Computed values

ordered MgS0.2Te0.8 in I-4m2 was studied in r2SCAN, where its me* equals 0.27 mₑ.